Q: What does r2SCAN meta-GGA give for LaPtCuSn$_2$ (P2$_1$/m)?
A: The 3d orbital population per Cu atom (occupied states) is 9.7, the occupied Cu 3d band center relative to the Fermi level is -3.19 eV, the 5s orbital population per Sn atom (occupied states) is 1.4, the occupied Sn 5s band center relative to the Fermi level is -7.81 eV, the 5p orbital population per Sn atom (occupied states) is 2.9 and the occupied Sn 5p band center relative to the Fermi level is -3.13 eV.

Q: What does r2SCAN meta-GGA give for ordered Hf$_{0.75}$Ti$_{0.25}$Zn$_3$ (P4/mmm)?
A: The 5d orbital population per Hf atom (occupied states) is 4.1, the occupied Hf 5d band center relative to the Fermi level is -1.83 eV, the 3d orbital population per Ti atom (occupied states) is 3.4, the occupied Ti 3d band center relative to the Fermi level is -1.24 eV, the 3d orbital population per Zn atom (occupied states) is 9.9 and the occupied Zn 3d band center relative to the Fermi level is -7.21 eV.

Task: estimate the r2SCAN meta-GGA result for Pd$_7$InBi$_2$Te$_2$ (I4/mmm).
Answer: 4d orbital population per Pd atom (occupied states) 9.3, occupied Pd 4d band center relative to the Fermi level -2.99 eV, 5s orbital population per In atom (occupied states) 1.2, occupied In 5s band center relative to the Fermi level -6.04 eV, 5p orbital population per In atom (occupied states) 2.0 and occupied In 5p band center relative to the Fermi level -3.73 eV

Q: What does r2SCAN+rVV10 give for Cs$_3$LaNp$_2$Te$_6$ (C2/m)?
A: The 5f orbital population per Np atom (occupied states) is 4.2, the centre of gravity of the occupied Np 5f states with respect to the top of the valence band is -0.49 eV, the 5s orbital population per Te atom (occupied states) is 1.7, the centre of gravity of the occupied Te 5s states with respect to the top of the valence band is -10.43 eV, the 5p orbital population per Te atom (occupied states) is 4.7 and the centre of gravity of the occupied Te 5p states with respect to the top of the valence band is -1.91 eV.

Q: What does r2SCAN+U give for La$_3$PuO$_6$Cl$_3$ (P2$_1$)?
A: The 5f orbital population per Pu atom (occupied states) is 4.6, the centre of gravity of the occupied Pu 5f states with respect to the top of the valence band is -1.98 eV, the 2p orbital population per O atom (occupied states) is 4.6, the centre of gravity of the occupied O 2p states with respect to the top of the valence band is -2.45 eV, the 3p orbital population per Cl atom (occupied states) is 5.4 and the centre of gravity of the occupied Cl 3p states with respect to the top of the valence band is -2.15 eV.

Task: estimate the r2SCAN meta-GGA result for L12 PdCu$_3$ (Pm$\bar{3}$m).
Answer: 4d orbital population per Pd atom (occupied states) 9.5, occupied Pd 4d band center relative to the Fermi level -2.99 eV, 3d orbital population per Cu atom (occupied states) 9.8 and occupied Cu 3d band center relative to the Fermi level -2.51 eV

Q: What does r2SCAN meta-GGA give for Ba$_2$RuIr$_3$O$_{12}$ (Cm)?
A: The 5p orbital population per Ba atom (occupied states) is 5.9, the occupied Ba 5p band center relative to the Fermi level is -12.46 eV, the 4d orbital population per Ru atom (occupied states) is 5.5, the occupied Ru 4d band center relative to the Fermi level is -4.57 eV, the 5d orbital population per Ir atom (occupied states) is 6.3 and the occupied Ir 5d band center relative to the Fermi level is -4.24 eV.

Q: What does r2SCAN meta-GGA give for aluminum diboride (AlB$_2$) (P6/mmm)?
A: The 3p orbital population per Al atom (occupied states) is 1.4, the occupied Al 3p band center relative to the Fermi level is -8.66 eV, the 2p orbital population per B atom (occupied states) is 2.8 and the occupied B 2p band center relative to the Fermi level is -6.23 eV.

Task: estimate the r2SCAN meta-GGA result for Cs$_2$GeP$_4$O$_{13}$ (P$\bar{1}$).
Answer: 5p orbital population per Cs atom (occupied states) 6.0, centre of gravity of the occupied Cs 5p states with respect to the top of the valence band -5.29 eV, 4s orbital population per Ge atom (occupied states) 0.6, centre of gravity of the occupied Ge 4s states with respect to the top of the valence band -9.60 eV, 4p orbital population per Ge atom (occupied states) 1.0 and centre of gravity of the occupied Ge 4p states with respect to the top of the valence band -6.52 eV

Task: estimate the r2SCAN meta-GGA result for Mg$_2$AlB$_6$ (Pbam).
Answer: 3p orbital population per Al atom (occupied states) 1.7, occupied Al 3p band center relative to the Fermi level -6.86 eV, 2p orbital population per B atom (occupied states) 2.8 and occupied B 2p band center relative to the Fermi level -4.24 eV

Q: What does r2SCAN meta-GGA give for ZrAg2 (P6/mmm)?
A: The 4d orbital population per Zr atom (occupied states) is 3.2, the occupied Zr 4d band center relative to the Fermi level is -1.61 eV, the 4d orbital population per Ag atom (occupied states) is 9.8 and the occupied Ag 4d band center relative to the Fermi level is -5.01 eV.

Q: What does r2SCAN meta-GGA give for Au$_6$InSn (P4/mmm)?
A: The 5d orbital population per Au atom (occupied states) is 9.7, the occupied Au 5d band center relative to the Fermi level is -4.69 eV, the 5s orbital population per In atom (occupied states) is 1.3, the occupied In 5s band center relative to the Fermi level is -6.40 eV, the 5p orbital population per In atom (occupied states) is 2.4 and the occupied In 5p band center relative to the Fermi level is -4.33 eV.